Calculated properties

Calculations on Nb2CN in Pmm2 (+2% biaxial strain in the (100) plane) with BLYP yield a density of states within about 0.2 eV of the Fermi energy of 0.614 states/eV per atom, a ⟨vF⟩ of 3.305 10⁵ m/s, a ΔE vs. the undeformed cell of 16.50 meV atom⁻¹ and a mean biaxial stress (tension positive) of 11.13 GPa.

Calculations on SrInVO4 in I4mm (at 5 GPa) with r²SCAN (remark: doubtful: the average over energy may be far from the value at the Fermi level itself, and can even change the other way) yield a density of states within about 0.2 eV of the Fermi energy of 0.343 states/eV per atom.